Computed values

compound  space group  system  functional  remark  result  lab value
orthorhombic ZrTaAu8  Cmmm, orthorhombic  -  EAM (force field)  doubtful: it relaxed to a cell whose proportions differ from the given one's by over 8%  largest normal-mode wavenumber at the simulation cell's Brillouin-zone center 167.5 cm⁻¹  -
Mg5In  R32  (10-10) surface, 9.5 Å film  WC  -  density of states N(E) averaged over approximately E_F ± 0.2 eV 0.423 states/eV per atom  -
ScGeTaO6  P42nm  (100) surface, 9.3 Å film  rVV10  -  ionization potential 7.86 eV  -
Mo3S2Se4  -  neutral V_{Se} (site 1 of 4) in a sheet, 27-atom host supercell  HISS  doubtful  electron affinity (EA) 4.23 eV  -
monoclinic Ca7CuPt2O12  C2, monoclinic  In_{Pt}, 1 out of 4  DFT-PBEsol  -  total magnetic moment per cell 1 Bohr magnetons; largest on-site spin moment 0.505 Bohr magnetons  -
Pt3Cu4  I4/mmm  -  DFT-PBEsol  without LO-TO splitting  top zone-centre optical mode 249 cm⁻¹  -
orthorhombic barium titanate  -  Cd_{Ti}, Cd doping level: 25%  HISS  -  theoretical maximum gap around the Fermi energy 2.325 eV; theoretical HOMO-LUMO gap 2.264 eV; largest on-site spin moment 0.822 Bohr magnetons  undoped BaTiO3 (tetragonal, P4mm): band gap 3.26 eV (298 K)
monoclinic Ca2CuGe2  C2/m, monoclinic  Ta_{Ca} (11-fold site), 1 out of 12  r²SCAN+D3(BJ)-ATM  -  substitution energy 2.43 eV  -
Ba3Cu6SiGe2  C2/m  -  DFT (r2SCAN)  -  average distance d_avg from Si to the 6 nearest atoms 2.427 Å; average distance d_avg from Ge to the 6 nearest atoms 2.477 Å  -
tetragonal MgHgSe2 (110)  I-42d, tetragonal  film 6.4 angstroms in thickness  DFT (r2SCAN)  -  electron affinity (EA) 3.99 eV  -
tetragonal Ta2VFe  P4/mmm, tetragonal  Co_{Fe}, 1 out of 8  DFT (r2SCAN)  doubtful  density of states N(E) averaged over approximately E_F ± 0.4 eV 0.742 states/eV per atom; spin polarization near the Fermi level -17.77 %; total magnetic moment per cell 1.609 Bohr magnetons; largest on-site spin moment 1.429 Bohr magnetons  -
ScCuSSe  C2/m  (100) surface, 12.4 Å film  HISS  -  theoretical min. direct gap 2.119 eV  -